{"compound": "Ag2FeSnS4", "space_group": "I-42m", "method": "r²SCAN", "mean force-constant self-term for Ag [N/m]": 47, "mean force-constant self-term for Fe [N/m]": 124, "mean force-constant self-term for Sn [N/m]": 199, "mean force-constant self-term for S [N/m]": 124}
{"compound": "rhombohedral B2 Ge1 Mg1 O6", "space_group": "R-3, No. 148", "method": "r²SCAN", "mean force-constant self-term for Mg [N/m]": 144, "mean force-constant self-term for Ge [N/m]": 439, "mean force-constant self-term for B [N/m]": 635, "mean force-constant self-term for O [N/m]": 375}